the second transition state in the aqueous cleavage of the Si-Sb bond of SiH2(OH)-SbH2 (a cluster model of antimony-doped silicon) by NH2O⁻ (3 further explicit waters, etchant at 1 mol/L, associative path; at this point: Si-Sb breaks) was studied in ωB97M-V/SMD//B3LYP-D4, where its bond order (Wiberg) of the Si–Sb linkage to the departing fragment equals 0.36, its central Si atomic charge (IAO) equals 1.22 e and its leaving-antimony IAO charge equals -0.44 e.